Crystal	Symmetry	Theory	Remark	Result
cyclo[C(CHCH3)CHCHCHCHCH]* → cyclo[C(CHCH2)CHCHCHCHCH]* + H* on Mo(110)	-	optB88-vdW//rev-vdW-DF2	the same calculation in rev-vdW-DF2 missed its lab check	transition-state energy relative to the adsorbed reactant 0.39 eV
rhombohedral Al4C3	R-3m	r2SCAN+rVV10//rev-vdW-DF2	not checked against measurements	Gibbs free energy of formation at 200 °C (harmonic approximation) -0.216 eV/atom; Gibbs free energy of formation at 300 °C (harmonic approximation) -0.211 eV/atom; Gibbs free energy of formation at 400 °C (harmonic approximation) -0.206 eV/atom